DFT results

Compound; Space group; Functional; Remark; Computed electronic band gap [eV]
Al2 As4 Si1 Zn1; I4̄2m, #121; DD-r2SCANH with spin-orbit coupling; -; 2.03
Er-Hg-In compound ErHg₂In; Fm3̄m, #225; DFT-r2SCAN; 4f levels left out; 0.00